hafnium niobium aluminum antimonide Hf10NbAlSb4 (I422, no. 97); r2SCAN; electronic DOS at the Fermi energy: 0.76 per eV per atom